Calculated properties

compound; case; method; remark; E_seg relative to the middle of the film (negative means favorable) [eV per Zn]
free-standing ZrO2 slab (parent phase: monoclinic P21/c, orientation: (001), cation layers: 6); dopants in the second cation layer: 1 Zn for Zr and 1 O vacancy in a bare 2×1 cell of 54 Å²; r2SCAN on r2SCAN+rVV10 geometries; "the same calculation in r2SCAN+rVV10 missed its lab check; the doped film is only metastable with the dopants in the middle"; -0.597
isolated slab of 6 cation layers cleaved from bulk rutile SnO2 (P42/mnm) along the (110) plane; dopants in the second cation layer: 1 Zn for Sn and 1 O vacancy in a bare 2×1 cell of 43 Å²; PBEsol on r2SCAN+rVV10 geometries; the same calculation in r2SCAN+rVV10 missed its lab check; -0.055
a free-standing (101) film of 6 cation layers cut from tetragonal (P42/nmc) Hf0.5Zr0.5O2; indexed on a 3.6 × 3.6 × 5.2 Å cell, Hf and Zr in alternate planes, bare, doped with 1 Zn for Hf and 1 O vacancy per 45 Å² cell, dopants in the second cation layer; one-shot HSE06 on r2SCAN+rVV10 orbitals and geometries; "the same calculation in r2SCAN+rVV10 missed its lab check; the doped film is only metastable; the doped film is only metastable with the dopants in the middle; includes a rearrangement of a face with the dopants in the middle"; -1.002